crystal	symmetry	functional	result
Cs2PaUSe4	P2/m	r2SCAN+rVV10	DOS at EF with SOC 0.42 per eV per atom
ScIrCuAl	F-43m	r2SCAN meta-GGA	DOS at EF with SOC 0.50 per eV per atom; E_coh with spin-orbit coupling 5.19 eV per atom
Y4PtAsSe2	P2/m	r2SCAN meta-GGA	DOS at EF with SOC 0.59 per eV per atom
Ca6Au5Sb	Immm	r2SCAN meta-GGA	DOS at EF with SOC 0.44 per eV per atom
V4SiSb2	I4/mcm	r2SCAN meta-GGA	DOS at EF with SOC 0.63 per eV per atom
Ni4PtCu	Cmmm	r2SCAN meta-GGA	DOS at EF with SOC 1.30 per eV per atom; E_coh with spin-orbit coupling 4.58 eV per atom
HfZr2NiIr2Ga3	Amm2	r2SCAN meta-GGA	DOS at EF with SOC 0.31 per eV per atom
NdPtSb	P63mc	r2SCAN meta-GGA	DOS at EF with SOC 0.24 per eV per atom
Rb5Au2I	I4/mcm	r2SCAN meta-GGA	DOS at EF with SOC 0.64 per eV per atom
Sr2PtAgZn6	C2/m	r2SCAN meta-GGA	DOS at EF with SOC 0.48 per eV per atom
ZrAuSn2	P4/nmm	r2SCAN meta-GGA	DOS at EF with SOC 0.47 per eV per atom
Pd2RuTe6	Pnnm	r2SCAN+rVV10	DOS at EF with SOC 0.36 per eV per atom
Pd12CuAu6	R-3	r2SCAN meta-GGA	DOS at EF with SOC 0.91 per eV per atom
Y4Pd5Pt	C2/m	r2SCAN meta-GGA	DOS at EF with SOC 0.46 per eV per atom
Sc2HfAl3	Imma	r2SCAN meta-GGA	DOS at EF with SOC 0.66 per eV per atom; E_coh with spin-orbit coupling 4.57 eV per atom
Sc4PtAu2Zn	R-3m	r2SCAN meta-GGA	DOS at EF with SOC 0.57 per eV per atom
Sr2SnBiN	P4/mmm	r2SCAN+rVV10	DOS at EF with SOC 0.25 per eV per atom
Yb2Ni12P7	P-6	r2SCAN meta-GGA	DOS at EF with SOC 0.87 per eV per atom
MnCoNiSb	F-43m	r2SCAN meta-GGA	DOS at EF with SOC 0.59 per eV per atom
La3YBi3	P213	r2SCAN+rVV10	DOS at EF with SOC 0.54 per eV per atom
Ba2MgAu6Al	R-3m	r2SCAN meta-GGA	DOS at EF with SOC 0.43 per eV per atom
Ca3AuSi2	P21/c	r2SCAN meta-GGA	DOS at EF with SOC 0.35 per eV per atom
ZnIn8Sn2	C2/m	r2SCAN meta-GGA	DOS at EF with SOC 0.39 per eV per atom
RbTl2Cu2F7	I4/mmm	r2SCAN meta-GGA	DOS at EF with SOC 0.15 per eV per atom
Hg4I	C2/m	r2SCAN+rVV10	DOS at EF with SOC 0.23 per eV per atom
In2Ga2Sn	C2/m	r2SCAN meta-GGA	DOS at EF with SOC 0.37 per eV per atom
Sc5PtAl4	P4/mmm	r2SCAN meta-GGA	DOS at EF with SOC 0.38 per eV per atom; E_coh with spin-orbit coupling 4.60 eV per atom
TaNb2W	Fm-3m	r2SCAN meta-GGA	DOS at EF with SOC 1.04 per eV per atom; E_coh with spin-orbit coupling 6.96 eV per atom
AgMn2SnSe4	I-42m	r2SCAN+rVV10	DOS at EF with SOC 0.03 per eV per atom
Sr6Sn2Ge	P-62m	r2SCAN meta-GGA	DOS at EF with SOC 0.015 per eV per atom
MnPt8Ga2	C2/m	r2SCAN meta-GGA	DOS at EF with SOC 0.66 per eV per atom
SrIrPdIn2	P4/nmm	r2SCAN meta-GGA	DOS at EF with SOC 0.51 per eV per atom